| Crystal | System | Method | Remark | Mean bond distance around Ca [angstrom] | Effective number of neighbours coordinating calcium | Mean bond distance around Be [angstrom] | Effective number of neighbours coordinating beryllium |
|---|---|---|---|---|---|---|---|
| 2 Be_Ca in 16-formula-unit wurtzite CaO | space group P1̄, single quasi-random configuration, relaxed stress-free cell | r²SCAN+rVV10 | not checked against measurements; the wurtzite cell's phonons weren't tested | 2.311 | 4.9 | 1.582 | 2.9 |